DFT results

formula  space group  case  theory  volume [Å³ per atom]
CN  Pnnm  [010] axis strained uniaxially by +0.5%  B3LYP  6.2